Computed values

Compound & Symmetry & Case & Theory & Remark & Formation enthalpy [eV] \\
\hline
Mg₆CuGa₂ & P-62m & neutral Mg vacancy defect (13-fold site), 27-atom cell, from the pure elements & MACE-MPA-0 (machine-learned potential) & - & 0.87 \\
PdAu₃ & Pmm2 & neutral interstitial H, 32-atom cell, Pd-rich & PBEsol & - & 0.01 \\
Hf₂TiInN & P4/mmm & neutral In-on-Ti antisite defect, 30-atom cell, from the pure elements & r2SCAN & doubtful: it includes the strain energy of another functional's geometry & 3.40 \\
BaSrZnAs2 & Cmc21 & neutral As vacancy (6-fold site), 30-atom cell, from the pure elements & r2SCAN & - & 3.35 \\
Ca2GeP2 & Cmc21 & neutral P interstitial, 30-atom cell, from the pure elements & r2SCAN+D3(BJ)-ATM & - & 1.37 \\
ordered Fe₃Ge₀.₅Si₀.₅ & P4/mmm & neutral Fe-on-Ge antisite defect, 32-atom cell, from the pure elements & PET-OMat-S (machine-learned potential) & - & 0.76 \\
Ti5V3C4 & Cm & neutral C vacancy (site 1 of 4), 36-atom cell, from the pure elements & PBEsol & - & 2.63 \\
Rh₂Pd & P-3m1 & neutral Pd vacancy defect, 27-atom cell, Pd-rich & HSE06 & doubtful: it includes the strain energy of another functional's geometry & 1.43 \\